r²SCAN predicts that La2PdPtGa2N2 (P21/m) has a cell volume per atom of 17.6 Å3/atom.

GGA-PBEsol predicts that tetragonal Ti<sub>4</sub>NiAl<sub>5</sub> (P4/mmm) has a D(E) averaged from about 0.2 eV below to about 0.2 eV above E<sub>F</sub> of 0.730 states/eV per atom, a VRH shear modulus G of 74.64 GPa, a Young's modulus (Voigt–Reuss–Hill average) of 187.3 GPa, a single-crystal elastic constant C11 of 211.2 GPa, a single-crystal elastic constant C12 of 70.78 GPa and a single-crystal elastic constant C13 of 101.3 GPa.

TASK predicts that double perovskite Cs<sub>2</sub>NaYbCl<sub>6</sub> ((001)-plane biaxial strain: +2.4%) (remark: doubtful) has a hole effective mass (harmonic mean over directions) of 2.279 m_0.

r²SCAN predicts that Sc3Cu4 (I4/mmm) (-0.8% biaxial strain in the (001) plane) has a net magnetization of 0.15 Bohr magnetons per atom.

HSEsol gives W5MoNi2 (P-4m2) a D(E) averaged from about 0.2 eV below to about 0.2 eV above E<sub>F</sub> of 0.740 states/eV per atom.

PET-OMat-S (machine-learned potential) predicts that monoclinic AgZnBi (C2/m) has an E<sub>f</sub> of 0.06 eV atom⁻¹.

rev-vdW-DF2 gives hexagonal phosphorus(III) fluoride (P6<sub>3</sub>) (under 3 GPa) a theoretical band gap of 5.74 eV.

r²SCAN predicts that tetragonal MgB<sub>2</sub>SiN<sub>4</sub> (I-42m) has a theoretical E<sub>g</sub> (direct) of 3.499 eV.